Within DFT (r2SCAN), a P interstitial (P_{i}) in barium nickel boride BaNi12B6 in R-3m is found to have a change of the cell's net moment with one P atom added of 0.00 μB. Ga15Zn8SbO32 in R-3m was studied in r2SCANh, where its volume equals 10.5 Å³/atom. Within DFT (r2SCAN), a (1 0 0)-oriented pyrite-type RhTe2 surface is found to have a surface energy of 0.44 J/m2. intermetallic Sc4Ni2Hg5 in I4/mmm was studied in DFT (r2SCAN), where its formation energy equals -0.32 eV/atom. Within r2SCAN+U, the (0 1 0) surface plane of calcium chromium tungsten oxide Ca2CrWO6 in P2_1/c is found to have an adsorption energy of H2O on a metal or metalloid ion of -1.38 eV, an adsorption energy of CO on a metal or metalloid ion of -1.08 eV and an adsorption energy of CO on a metal or metalloid ion less that of H2O of 0.29 eV. Nb2NaTeSe3 in P3m1 was studied in r2SCAN+rVV10, where its barrier to sliding equals 1.93 meV/Å² and its barrier to sliding, at the harder gap if there are two equals 1.93 meV/Å². intermetallic Zr2CoCuSn2 in I-42d was studied in DFT (r2SCAN), where its bulk modulus equals 126 GPa. Within DFT (r2SCAN), a Cu interstitial (Cu_{i}) in zirconium nitride Zr6N in P-31m is found to have a binding energy of one added Cu atom of -1.35 eV, a volume that one added Cu atom takes up of 16.2 Å³ and a change of the cell's net moment with one Cu atom added of 0.00 μB. Within r2SCAN+rVV10, Mg4TeSe2S in P-4m2 is found to have a bulk modulus of 49 GPa. Within DFT (r2SCAN), the barium strontium tantalum oxide Ba3Sr2Ta4O15 in P-3m1 is found to have a formation energy of -3.30 eV/atom. Within DFT (r2SCAN), the lanthanum nickel germanide LaNi2Ge2 in I4/mmm is found to have an elongation of the equilibrium shape of 1, a flatness of the equilibrium shape of 1.36, a mean surface energy of the equilibrium shape of 1.15 J/m², a formation energy of a 5 nm particle of -0.539 eV per atom and a sphericity of the equilibrium shape of 0.92. a (2 1 0)-oriented Hg2TeS surface in Pna2_1 was studied in r2SCAN+rVV10, where its surface energy equals 0.25 J/m2. intermetallic DyCd2 in P6/mmm was studied in DFT (r2SCAN), where its shear modulus equals 35 GPa and its Young's modulus equals 88 GPa. Within DFT (r2SCAN), Fe4GeAs3 in Pm is found to have a formation energy of -0.05 eV/atom. Within RPBE, the (010) surface of CaB2C6 in Fmm2 is found to have an adsorption energy of H by RPBE of 0.00 eV. the gold tin selenide AuSn5Se4 in I4/mmm was studied in r2SCAN+rVV10, where its bulk modulus equals 58 GPa.